C on O's site with added H near the interface of amorphous HfO2 on amorphous In3GaZn2O8, 2.5 Å into the amorphous In3GaZn2O8 from interface 1
functional: DFT-HSE06
remark: one site in one model; a metastable level; the glass itself may hold the carrier; this method missed its lab check
transition level above valence band of amorphous In3GaZn2O8 (0/-1): 1.67 eV